Calculated properties

Ti substituting for Si at the Σ3 (112)[1-10] symmetric tilt boundary in fluorite CoSi2, one impurity atom per 1.04 nm²
functional: RPBE
remark: not checked against measurements
E_seg,min (from a substitutional site in bulk CoSi2, negative if bound): -0.61 eV

atom of tantalum in place of silicon at the coincidence boundary between Si-terminated (111) CoSi2 and N-terminated (0001) TaN of the WC structure type, solute on the most compressed Si site, one per 0.86 nm², 7:12 cell match, 10.9° rotation, TaN strain -2.2% and -2.2%
functional: r2SCAN
remark: not checked against measurements; an idealized interface, with no sites tried inside the TaN; a lower structure may exist; the clean interface may be only metastable
segregation energy from substitutional solution in the CoSi2 bulk (negative when the solute is bound): -1.63 eV

S-for-Co substitution at the coincidence-site-lattice interface of CoSi2(111) (Si-terminated) and Ru(0001), area per solute 0.86 nm², surface cell ratio 7:13, relative rotation 5.2°, residual Ru strain 2% / 2%
functional: r2SCAN
remark: not checked against measurements; an idealized interface, with no sites tried inside the Ru
E_seg,min (from a substitutional site in bulk CoSi2, negative if bound): -0.30 eV